Simulation summary

Compound  System  Method  Theoretical smallest direct gap [eV]  measured
zinc telluride  +2.25% biaxial strain in the (111) plane  DSH  2.138  unstrained ZnTe (zinc blende, F-43m): band gap = 2.25 eV